- In3GaBNP4 (Cm): PET-OMAD-S (machine-learned potential) isotropic aggregate VS 2.924 km s⁻¹, Debye temperature ΘD from the average sound velocity 364.9 K
- MgCdS2 (R3m), +1.5% biaxial strain in the (0001) plane, other dimensions held: WC computed minimum direct energy gap 1.694 eV
- HfPdGe (F-43m): PBEsol cell volume per atom 18.7 Å³/atom
- Ba4La2AlInO2 (I4/mmm): HSE06 cell volume per atom 30.3 Å³/atom
- Sr2N2Cl (C2/c), -3% biaxial strain in the (001) plane, other dimensions held: HSE06 mean density of states in a window of roughly ±0.2 eV centred on EF 0.117 states/eV per atom, strain energy 12.79 meV/atom, average in-plane normal stress (+ tensile, − compressive) -3.847 GPa
- Zn2GeTe4 (I-42m), ε_[100] = -1.5%, uniaxial: MACE-MPA-0+D3(BJ) (machine-learned potential) strain energy 0.382 meV/atom, uniaxial stress (tension positive) -0.280 GPa
- CuIr3 (Cmmm), ε_[100] = -1.2%, uniaxial: PBEsol mean density of states in a window of roughly ±0.2 eV centred on EF 1.481 states/eV per atom, average electron speed at the Fermi level 3.311 10⁵ m/s, strain energy 2.147 meV/atom, uniaxial stress (tension positive) -4.590 GPa
- TaRuCo (P6_3/mmc): r2SCAN cell volume per atom 13.6 Å³/atom
- LiSnAs (P3m1), fixed LiSnP cell: LDA (remark: doubtful: the gap is so narrow that the bands may be crossed or inverted) computed minimum direct energy gap 1.409 eV
- SrYCuSe3 (Cmcm): r2SCAN (remark: without LO-TO splitting) highest-frequency Γ mode without LO–TO splitting 209 cm^-1
- LaPdMnGe2 (I-4m2), at 5 GPa: HSE06 (remark: without LO-TO splitting) highest-frequency Γ mode without LO–TO splitting 252 cm^-1
- CsH2As (C2): RPA@r2SCAN formation energy from the elements -0.30 eV/atom